DFT results

crystal  space group  case  experiment  functional  result
Tl$_{6}$SI$_{4}$  #128  at the r2SCAN+rVV10 geometry  band gap = 2.1 eV  HSE06 with spin-orbit coupling  computed E$_{g}$^dir 1.78 eV
CuBaB$_{2}$O$_{5}$  #5  -  -  revPBE  enthalpy of formation -2.09 eV atom⁻¹